Within r2SCAN+rVV10, MgSbTe3 in No. 164 (non-spin-polarized) is found to have a computed least direct gap of 0.35 eV.